| formula | space group | method | remark | result | measured |
|---|---|---|---|---|---|
| Br3Cr | R-3 | LDA | - | highest Γ-point phonon frequency including LO-TO splitting 311 1/cm | - |
| wurtzite ZnO | P63mc | LDA | - | highest Γ-point phonon frequency including LO-TO splitting 559 1/cm | zone-centre LO phonon = 72 meV (wurtzite) |
| calcite-type BFeO3 | R-3c | r2SCAN+D4 | with HSE06's ε∞ | highest Γ-point phonon frequency including LO-TO splitting 1393 1/cm | - |
| CsCl-type CsI | Pm-3m | r2SCAN+rVV10 | - | highest Γ-point phonon frequency including LO-TO splitting 92.2 1/cm; zone-center LO phonon frequency 92.2 1/cm | zone-centre LO phonon = 85 cm⁻¹ (CsCl type, infrared reflectivity oscillator fit) |
| ε-FeSi | - | r2SCAN, harmonic | the same as without the splitting, since it is a metal in r²SCAN | highest Γ-point phonon frequency including LO-TO splitting 461 1/cm | - |
| rutile F2Mg | P4_2/mnm | revPBE | - | highest Γ-point phonon frequency including LO-TO splitting 575 1/cm | - |
| Mg3Al2Si3O12 | Ia-3d | LDA | - | highest Γ-point phonon frequency including LO-TO splitting 1063 1/cm | - |
| CoLi3MnNiO6 | C2 | r2SCAN+D3 | with HSE06's ε∞ | highest Γ-point phonon frequency including LO-TO splitting 712 1/cm | - |